| Formula | System | Theory | Remark | Result | expt. |
|---|---|---|---|---|---|
| Y(0001) on wurtzite-type BeO(10−10) | - | r2SCAN+rVV10 with HSE06 band edges | - | n-SBH 4.35 eV | - |
| interfacial Te occupying the As site at the Au(001)/GaAs(001) contact | 1.56×10¹⁴ per cm² | r2SCAN | a lone dopant may differ; an idealized interface; this method failed its lab check on Si and Ge | Schottky barrier height for electrons, φBn 0.29 eV; valence-band Schottky barrier 0.67 eV | - |
| RuAl/6H-SiC(000-1) Schottky contact | - | r2SCAN with HSE06 band edges | this method failed its lab check | n-SBH 2.05 eV; p-SBH 0.86 eV | - |
| ML ZrSe2 on a Sn(101) electrode | - | r2SCAN+rVV10 with HSE06 band edges | this method failed a lab check: a barrier's change between two contacts, against spectra | n-SBH 0.245 eV; p-SBH 0.798 eV | - |
| Be on AlGaAs2(001) | - | r2SCAN with HSE06 band edges | this method failed a lab check: a barrier's change between two contacts on one III–V crystal; this method failed a lab check: a barrier's change between two nitrides or other such compounds on Si or Ge | n-SBH 0.80 eV; p-SBH 0.94 eV | - |
| YPd3(110) on ZrOS(110) | - | r2SCAN+rVV10 with HSE06 band edges | this method failed a lab check: a barrier's change between two metals on one substrate | n-SBH 1.00 eV; p-SBH 2.48 eV | - |
| AuSn/AlGaN2(0001) Schottky contact | - | r2SCAN with HSE06 band edges | this method failed its lab check | n-SBH 1.97 eV; p-SBH 2.22 eV | - |
| Cu(111) on A-type sesquioxide-type La2O3(0001) | - | r2SCAN+rVV10 with HSE06 band edges | - | n-SBH 2.48 eV | - |
| Sn(100) on zircon-type ZrSiO4(100) | - | r2SCAN+rVV10 with HSE06 band edges | - | n-SBH 1.95 eV | - |
| NiAl(110) on scheelite-type LiYF4(101) | - | r2SCAN+rVV10 with HSE06 band edges | - | n-SBH 3.87 eV | - |
| PdCu3/Si(110) Schottky contact | - | r2SCAN with HSE06 band edges | this method failed its lab check | n-SBH 0.51 eV; p-SBH 0.61 eV | - |
| amorphous Pr0.6Ti0.4O1.03N0.44 on GaN | - | r2SCAN with hybrid band edges | a learned potential made the glass; this method failed a lab check: barrier for electrons; 4f levels left out | conduction band offset (insulator relative to the semiconductor) 0.984 eV | - |
| ScNi2Ga/ZnTe(110) Schottky contact | - | r2SCAN with HSE06 band edges | this method failed its lab check | n-SBH 0.31 eV; p-SBH 1.64 eV | - |
| amorphous Si0.9Al0.1O1.42N0.35 on 4H-SiC | - | r2SCAN with hybrid band edges | a learned potential made the glass; this method failed a lab check: barrier for electrons | conduction band offset (insulator relative to the semiconductor) 2.629 eV | - |
| Pd(110) on La2Zr2O7(110) | - | r2SCAN+rVV10 with HSE06 band edges | this method failed a lab check: a barrier's change between two metals on one substrate | n-SBH 2.50 eV; p-SBH 3.04 eV | - |
| Y/GaAs(110) Schottky contact | - | r2SCAN with HSE06 band edges | this method failed a lab check: a barrier's change between two contacts on one III–V crystal; this method failed a lab check: a barrier's change between two nitrides or other such compounds on Si or Ge | n-SBH 0.64 eV; p-SBH 0.59 eV | Y on GaAs: Schottky barrier for electrons = 0.71 eV (film, 1e+16 carriers per cm³, MOCVD-grown GaAs, metal deposited in UHV, I-V) |
| platinum contact on GaN, Pt(311)/GaN(10-10), with germanium on the gallium site at the interface | 2.02×10¹⁴ per cm² | r2SCAN | a lone dopant may differ; an idealized interface; this method failed its lab check on Si and Ge | Schottky barrier height for electrons, φBn 1.08 eV; valence-band Schottky barrier 1.28 eV | - |
| Pm-3m MgPd(110) on I-42d AgInTe2(110) | - | r2SCAN+rVV10 with HSE06 band edges | this method failed a lab check: a barrier's change between two metals on one substrate | n-SBH 0.13 eV; p-SBH 0.67 eV | - |
| Fe/BP(110) Schottky contact | - | r2SCAN with HSE06 band edges | this method failed a lab check: a barrier's change between two contacts on one III–V crystal; this method failed a lab check: a barrier's change between two nitrides or other such compounds on Si or Ge | n-SBH 1.03 eV; p-SBH 0.92 eV | - |
| Sc/3C-SiC(110) Schottky contact | - | r2SCAN with HSE06 band edges | this method failed its lab check | n-SBH 0.58 eV; p-SBH 1.64 eV | - |
| ScB2/3C-SiC(001) Schottky contact | - | r2SCAN with HSE06 band edges | this method failed its lab check | n-SBH 0.53 eV; p-SBH 1.70 eV | - |
| Ni3S2(10-11) on CsGeI3(11-20) | - | r2SCAN+rVV10 with HSE06 band edges | this method failed a lab check: a barrier's change between two metals on one substrate | n-SBH 0.16 eV; p-SBH 0.91 eV | - |
| Sb2Te(0001) on CuPN2(100) | - | r2SCAN+rVV10 with HSE06 band edges | this method failed a lab check: a barrier's change between two metals on one substrate | n-SBH 2.12 eV; p-SBH 1.17 eV | - |
| P-3m1 Sb2Te(0001) on P-3m1 CaMg2As2(0001) | - | r2SCAN+rVV10 with HSE06 band edges | this method failed a lab check: a barrier's change between two metals on one substrate | n-SBH 1.79 eV; p-SBH 0.05 eV | - |
| ScRe2 on ZnO(0001) | - | r2SCAN with HSE06 band edges | this method failed its lab check | n-SBH -1.07 eV; p-SBH 3.57 eV | - |
| Pm-3m NiAl(110) on Pm-3m CsCl(110) | - | r2SCAN+rVV10 with HSE06 band edges | this method failed a lab check: a barrier's change between two metals on one substrate | n-SBH 3.09 eV; p-SBH 3.50 eV | - |
| Ni(111) on Li3P(0001) | - | r2SCAN+rVV10 with HSE06 band edges | this method failed a lab check: a barrier's change between two metals on one substrate | n-SBH -0.15 eV; p-SBH 1.44 eV | - |
| LaSn3/GaN(0001) Schottky contact | - | r2SCAN with HSE06 band edges | this method failed its lab check | n-SBH 1.35 eV; p-SBH 1.80 eV | - |
| RhIn/InGaP2(001) Schottky contact | - | r2SCAN with HSE06 band edges | this method failed its lab check | n-SBH 0.86 eV; p-SBH 0.87 eV | - |
| Pb(111) on spinel-type MgAl2O4(001) | - | r2SCAN+rVV10 with HSE06 band edges | - | n-SBH 3.27 eV | - |
| NbAl3/6H-SiC(0001) Schottky contact | - | r2SCAN with HSE06 band edges | this method failed its lab check | n-SBH 1.22 eV; p-SBH 1.69 eV | - |
| RhAs/AlN(10-10) Schottky contact | - | r2SCAN with HSE06 band edges | this method failed its lab check | n-SBH 3.03 eV; p-SBH 2.58 eV | - |